Calculated properties

According to r2SCAN, orthorhombic Ta3Ag in No. 65 (pressure: 8 GPa) has a volume of 17.0 Å³ per atom.
At the evGW0@r2SCAN level, hexagonal carbon dioxide (CO2) in No. 180 shows a calculated electronic band gap of 10.05 eV.
At the PBEsol+SOC level, cubic MnRhCoAl in No. 216 shows a near-Fermi-level density of states (DOS, window half-width ≈ 0.4 eV) of 0.621 states/eV per atom, a maximum site-projected spin moment of 2.975 μB and a maximum magnitude of the site-projected orbital moment of 0.026 μB.
At the GFN1-xTB (tight binding) level, trigonal InAlPAs in No. 156 shows a volume of 23.6 Å³ per atom.